Computed values

* reduced-density amorphous InGaZnO₄ (ρ = 5.24 g cm⁻³), O atom (bonded to 2 Ga and 2 Zn; 3.08 Å from the defect) at interstitial H (charge -1; as H on metal; nearest metals In at 1.8 Å, In at 2.8 Å, Ga at 3.0 Å, Zn at 3.2 Å and In at 3.3 Å): r2SCAN (remark: such values missed their lab check; a learned potential made the glass; usually not the lowest form at this charge; includes a lasting rearrangement of the glass) quadrupole coupling C_Q of ¹⁷O 2.68 MHz, field-gradient asymmetry η 0.57